Simulation summary

With r2SCAN+SOC, we obtain for MgHfSn2 intermetallic (#166) a DOS within ~0.2 eV of EF of 0.363 states/eV per atom and a Fermi velocity averaged over the Fermi surface of 8.310 10⁵ m/s. With PBEsol, we obtain for a (001)-oriented surface of InAu2SnBi intermetallic (#12) (thickness t = 8.1 Å) a DOS within ~0.2 eV of EF of 0.330 states/eV per atom. Calculations on the (010) surface of SrLa7 (Immm) (11.4 Å film) with vdW-DF2 yield a DOS within ~0.2 eV of EF of 1.546 states/eV per atom. Calculations on a (010) film of LaIrAl (about 8 Å thick (on the ordered crystal's own axes)) with vdW-DF-cx yield a DOS within ~0.2 eV of EF of 0.678 states/eV per atom. With PBEsol, we obtain for the (101) surface of MoFe2Pt3 (P4/mmm) (10.5 Å film) a DOS within ~0.2 eV of EF of 0.949 states/eV per atom, a spin polarisation in the vicinity of the Fermi level of -33.52 % and a largest on-site spin moment of 3.070 μ_B. Calculations on a slab model of the (010) surface of AuAg4Sn intermetallic (~9 Å thick, indexed on the ordered crystal's axes, outermost Sn replaced by In) with PBEsol+D3 yield a DOS within ~0.2 eV of EF of 0.393 states/eV per atom. Calculations on titanium tin antimonide (Ti6SnSb2) (#189) with PBEsol yield a DOS within ~0.2 eV of EF of 0.723 states/eV per atom, a polycrystalline shear modulus in the Voigt-Reuss-Hill approximation of 39.10 GPa, a VRH Young's modulus of 106.0 GPa, an elastic constant C11 of 179.5 GPa, an elastic constant C12 of 117.9 GPa and an elastic constant C13 of 93.93 GPa. Calculations on the (110) surface of Ba4Mg3Ag (P4/mmm) (14.8 Å film) with r2SCAN yield a DOS within ~0.2 eV of EF of 0.957 states/eV per atom. Calculations on a (010)-oriented surface of Sr2AgZn intermetallic (#38) (thickness t = 4.5 Å) with r2SCAN yield a DOS within ~0.2 eV of EF of 0.754 states/eV per atom. Calculations on a (110)-oriented surface of Y5CuGa4 intermetallic (#123) (thickness t = 9.8 Å) with HISS yield a DOS within ~0.2 eV of EF of 0.458 states/eV per atom. With HSEsol+SOC, we obtain for a (110)-oriented surface of Nb5In intermetallic (#123) (thickness t = 4.8 Å) a DOS within ~0.2 eV of EF of 1.099 states/eV per atom. Calculations on a (100)-oriented surface of La2PtGa intermetallic (#11) (thickness t = 11.4 Å) with r2SCAN yield a DOS within ~0.2 eV of EF of 0.873 states/eV per atom. Calculations on AuCu4 intermetallic (#71) with PBEsol yield a DOS within ~0.2 eV of EF of 0.293 states/eV per atom, a polycrystalline shear modulus in the Voigt-Reuss-Hill approximation of 51.82 GPa, a VRH Young's modulus of 141.0 GPa, a VRH Poisson's ratio of 0.361, a longitudinal wave velocity of the polycrystalline aggregate of 4.464 km s⁻¹ and a polycrystalline transverse sound velocity of 2.084 km s⁻¹. Calculations on CoNi2Cu (P4/mmm) with HSE12s (remark: doubtful: the cells may be in different spin or electronic states, so their differences needn't come from the stated change) yield a DOS within ~0.2 eV of EF of 0.279 states/eV per atom, a spin polarisation in the vicinity of the Fermi level of -27.54 % and a largest on-site spin moment of 2.031 μ_B. Calculations on the (110) surface of ZrTi4Fe5 (P4/mmm) (8.4 Å film) with HSE06 yield a DOS within ~0.2 eV of EF of 0.557 states/eV per atom. With r2SCAN+rVV10+SOC, we obtain for the (10-10) surface of Zr3RuRh2 (P-3m1) (8.0 Å film) a DOS within ~0.2 eV of EF of 0.673 states/eV per atom. Calculations on the W2NbGe2Si4(110) surface (#107) (thickness t = 6.9 Å) with BLYP yield a DOS within ~0.2 eV of EF of 0.687 states/eV per atom. With vdW-DF2, we obtain for a slab model of the (11-20) surface of NiCuAl3 intermetallic (about 8 Å thick, with indium in place of the outermost aluminum) (remark: doubtful) a DOS within ~0.2 eV of EF of 0.531 states/eV per atom. With LDA, we obtain for a two-dimensional crystal of In2SSeTe (#8) (3 ML) a DOS within ~0.2 eV of EF of 0.173 states/eV per atom. Calculations on the (110) surface of NbPdZn2 (P4/mmm) (8.1 Å film) with rMS-RPBEl (remark: doubtful) yield a DOS within ~0.2 eV of EF of 0.647 states/eV per atom. With PBEsol, we obtain for a (100)-oriented surface of IrCo7Ni2 intermetallic (#12) (thickness t = 6.2 Å) a DOS within ~0.2 eV of EF of 1.335 states/eV per atom, a spin polarisation in the vicinity of the Fermi level of -57.63 % and a largest on-site spin moment of 1.909 μ_B. Calculations on the ordered Ta0.5Nb0.5W(110) surface (#123) (thickness t = 6.8 Å) with vdW-DF3-opt1 yield a DOS within ~0.2 eV of EF of 0.984 states/eV per atom. With HSE06, we obtain for a (10-10)-oriented surface of FeCo4Pt intermetallic (#191) (thickness t = 3.5 Å) (remark: doubtful: the cells may be in different spin or electronic states, so their differences needn't come from the stated change) a DOS within ~0.2 eV of EF of 0.179 states/eV per atom, a spin polarisation in the vicinity of the Fermi level of 48.05 % and a largest on-site spin moment of 3.289 μ_B. With PBEsol, we obtain for a (010)-oriented surface of FePtCu intermetallic (#44) (thickness t = 9.1 Å) a DOS within ~0.2 eV of EF of 0.756 states/eV per atom, a spin polarisation in the vicinity of the Fermi level of -57.48 % and a largest on-site spin moment of 3.067 μ_B. Calculations on a (001)-oriented surface of CaMg4Au2 intermetallic (#136) (thickness t = 8.9 Å) with v2-sregTM yield a DOS within ~0.2 eV of EF of 0.335 states/eV per atom. Calculations on the (010) surface of La3Ag2Ga4 (C2/m) (9.2 Å film) with PBEsol yield a DOS within ~0.2 eV of EF of 0.832 states/eV per atom. Calculations on ScNbGe (P4/nmm) with r2SCAN+SOC yield a DOS within ~0.2 eV of EF of 0.956 states/eV per atom. With HISS, we obtain for a slab model of the (101) surface of Pt4Ag intermetallic (≈10-Å-thick layer, film plane {531} in the underlying cubic frame, outermost Pt exchanged for Rh) a DOS within ~0.2 eV of EF of 0.365 states/eV per atom and a spin polarisation in the vicinity of the Fermi level of -37.53 %. Calculations on ScTiGe4 (Amm2) with r2SCAN yield a DOS within ~0.2 eV of EF of 0.318 states/eV per atom. With vdW-DF-cx, we obtain for the (110) surface of TiPdNiAl (F-43m) (6.4 Å film) (remark: doubtful) a DOS within ~0.2 eV of EF of 0.613 states/eV per atom. With HSE06, we obtain for a slab model of the (0001) surface of magnesium iron germanide (MgFe6Ge4) (~13 Å thick, indexed on the ordered crystal's axes, outermost Ge replaced by Si) a DOS within ~0.2 eV of EF of 0.302 states/eV per atom, a spin polarisation in the vicinity of the Fermi level of -24.96 % and a largest on-site spin moment of 3.039 μ_B. Calculations on a (010)-oriented surface of strontium silicide (Sr5Si4) (#12) (thickness t = 4.8 Å) with LDA yield a DOS within ~0.2 eV of EF of 0.562 states/eV per atom.